First-principles data

Formula, Space group, Case, Method, Remark, Result
Y4CBi2, Fmmm, -, DFT-r2SCAN, -, lattice constant a 6.852 Å; cell length b 6.853 Å; c-axis lattice parameter 15.95 Å; theoretical density 6.969 g/cm³; ⟨dNN⟩ 2.661 Å; mean interatomic distance between bismuth and its 9 nearest neighbouring atoms 3.366 Å
Zn4SSeTe2, I-4, "neutral vacant tellurium site (site 1 of 2), 32-atom cell, from the pure elements", DFT-PBEsol, -, ΔEf 2.97 eV
Cs2La2SSe3, P3m1, "bismuth substituting for selenium (site 3 of 3), 1 in 12", vdW-DF-cx, -, calculated width of the largest electronic gap close to EF 1.169 eV; calculated HOMO-LUMO gap 0.000 eV
KCrO2, C2/m, "tin substituting for chromium, 1 in 8", TASK, -, calculated width of the largest electronic gap close to EF 2.285 eV; calculated HOMO-LUMO gap 0.000 eV
CoAsTe (0 0 1), P2_13, 11.8 Å film, DFT (LDA), -, ionization energy 4.86 eV
W3MoSe3Te5, P3m1, "niobium substituting for tungsten (next to 6 Se), 1 in 9", rVV10, -, energy of substitution -1.36 eV
BaNiAuP (1 0 1), P4/nmm, 7.3 Å film, DFT-r2SCAN, -, surface energy per unit area 0.75 J/m²
SrNiGe3 (1 0 0), I4mm, 8.7 Å film, rev-vdW-DF2, -, WF 4.02 eV
CaNbO4, P-1, "(110) surface, 11.2 Å film", DFT-PBEsol, -, calculated lowest direct bandgap 2.893 eV
ilmenite NiTiO3, -, "arsenic substituting for nickel, 1 in 8", BEEF-vdW, not the ground state; doubtful: it includes the strain energy of another functional's geometry, energy of substitution 0.86 eV
In3Ga2P4As, Cm, "neutral copper at an interstitial site, 30-atom cell", DFT-r2SCAN, -, max. displacement of host atoms 0.066 Å
CuAl4, I4/mmm, "(110) surface, 8.0 Å film", EAM (force field), -, surface energy per unit area 1.07 J/m²
Ti2MoBi, P4/mmm, -, optB86b-vdW, -, average DOS within approximately ±0.4 eV of the Fermi level 0.775 states/eV per atom
Mg2PtSn, P63/mmc, -, DFT-PBEsol, -, mean atomic volume 19.3 A^3/atom
PtNi6Cu, P4/mmm, -, DFT-HSE06, -, total magnetic moment per atom 0.69 μ_B/atom
CrMn2Ni (1 1 0), P4/mmm, 4.1 Å film, DFT-PBEsol, doubtful, ⟨dNN⟩ 2.389 Å; extent of the slab's atomic coordinates along the surface normal 2.163 Å; shortest interatomic distance d_min 2.380 Å